{"formula": "CdMgS2", "sg": "R3m", "case": "neutral S monovacancy (VS), under S-rich growth conditions, 3a site at x = 0, y = 0, z = 0.88", "xc": "r2SCAN meta-GGA", "E_f [eV]": 3.0}